Calculated properties

rutile tin(IV) oxide, Zn–H defect pair (Zn<sub>Sn</sub>–H<sub>i</sub>), charge 0, spin 1/2, about C1 symmetry, nucleus: Sn with 6 O at 2.01 to 2.07 Å, 4.72 Å from the atom with the most spin by HSE (remark: the isotropic part lacks core polarization) -> principal ¹¹⁹Sn hyperfine value (smallest in size) 12.8 MHz, principal ¹¹⁹Sn hyperfine value (middle in size) 12.8 MHz, principal ¹¹⁹Sn hyperfine value (largest in size) 13.8 MHz